Simulation summary

compound & space group & system & observed & functional & result \\
\hline
orthorhombic HfO$_6$Pb$_2$Ti & Amm2, #38 & - & - & TPSS & theoretical bandgap 2.32 eV \\
Bi2SbTe3 & P-3m1 & - & - & revTPSS & density of states within about 0.2 eV of the Fermi energy 0.616 states/eV per atom \\
orthorhombic ReW & Cmmm, #65 & -1% equibiaxial strain in (100) & - & PBE & lowest q = 0 optical phonon frequency ν$_{opt}$ (minus sign if imaginary) 101.6 cm-1 \\
w-AlN & - & at the lattice parameters of GaN & - & PET-MAD-S 1.6+D3(BJ) (machine-learned potential) & lowest q = 0 optical phonon frequency ν$_{opt}$ (minus sign if imaginary) 245.1 cm-1 \\
CuAu-I AlAs$_2$Ga & - & - & - & PBEsol & theoretical bandgap 1.00 eV \\
hexagonal CSi & P6$_3$/mmc, #194 & - & CSi (cubic, F-43m): smallest direct gap 6.0 eV (300 K) & PBE+D2 & theoretical lowest direct bandgap 1.595 eV \\
SnSe2 & - & sheet & - & HSE06 & theoretical lowest direct bandgap 1.833 eV \\
tetragonal CuN$_2$TiTl & P-4m2, #115 & - & - & PBEsol & calculated density 7.123 g/cm^3; average nearest-neighbor distance 2.168 angstrom; cell parameter a 3.586 angstrom; cell parameter along the c axis 6.232 angstrom; average nearest-neighbor distance at the 10-coordinate Tl site 3.209 angstrom \\
orthorhombic AgRb$_2$Sb & Cmcm, #63 & +0.8% equibiaxial strain in (100) & - & LDA & CBM effective mass 0.22 m₀ \\
Hf2Zn & I4/mmm & - & - & LDA & density of states within about 0.2 eV of the Fermi energy 0.801 states/eV per atom; mean carrier speed at the Fermi energy 3.819 10⁵ m/s \\
orthorhombic Ag$_2$In & Pmm2, #25 & -1.2% equibiaxial strain in (100) & - & PBE & cell parameter a 3.171 angstrom; b 4.752 angstrom; cell parameter along the c axis 15.92 angstrom; calculated density 9.153 g/cm^3; average nearest-neighbor distance 2.936 angstrom; smallest first-neighbour distance of indium 2.902 angstrom \\
Ag2TaNbS6 & Pmc21 & - & - & HSE06 & theoretical bandgap 1.24 eV \\